{"compound": "α-cristobalite SiO₂(101) surface with 4.9 single silanol groups per nm²", "system": "band of the O-H stretch of weakly hydrogen-bonded OH bonded to Si (4 modes per cell) at the reacting site before the step O-MoOCl3* + H2O → O-MoOCl2(OH)* + HCl (earlier: MoOCl4 binds at O-H and loses Cl as HCl), 1.6 nm² supercell", "method": "rev-vdW-DF2", "remark": "such values missed their lab check in r2SCAN+rVV10", "harmonic wavenumber (intensity-weighted mean) [cm-1]": 3615}